[optB88-vdW//rev-vdW-DF2] the reaction Zn(C2H5)2* → Zn(C2H5)* + C2H5* on Ru(0001) precovered with 9.8 O per nm², 1.02 nm² cell (remark: the same calculation in rev-vdW-DF2 missed its lab check on clean surfaces' barriers; any barrier to entering the layer is left out): TS energy vs. gas-phase reactant = -1.27 eV